Crystal & Space group & Functional & Debye temperature from elastic wave velocities [K] \\
\hline
CsRbAgInCl6 & F-43m, #216 & revPBE & 161.9 \\
W2CSi & P-6m2 & DFT (PBEsol) & 516.2 \\
ordered Al0.5In0.5P & P-4m2, #115 & GFN1-xTB (tight binding) & 327.9 \\
Ti2PBr & P-6m2 & DFT (PBE) & 433.5 \\
YSc2AlN4 & Pmmm & DFT (LDA) & 808.2 \\
Li4AgCl3Br2 & Immm & PET-MAD-S 1.6 (machine-learned potential) & 254.3 \\
BaSrZrTiO6 & F-43m, #216 & MACE-MPA-0+D3(BJ) (machine-learned potential) & 567.4 \\
PtAu & P4/mmm, #123 & EAM (force field) & 191.9 \\